Computed values

When substitutional Cu on the Ru site (Cu_Ru) (next to 1 In, 7 Nb and 6 Ru) in Nb3Ru4In in R-3m (substitution level 1/16) is calculated with r²SCAN, the DOS within ~0.4 eV of EF is 0.697 states/eV per atom. We ran r²SCAN on YCo2SiP in I4mm and found that its DOS within ~0.4 eV of EF is 0.522 states/eV per atom, its electron spin polarization in an energy window around EF is 24.28 % and its largest local magnetic moment (spin contribution) is 0.584 μ_B.